First-principles data

| compound | theory | remark | electronic dielectric constant | static dielectric constant |
|---|---|---|---|---|
| a-B$_{47}$C$_7$N$_{41}$H$_5$ (2.951 g/cc) | r2SCAN+rVV10 | a learned potential made the glass | 5.28 | 9.87 |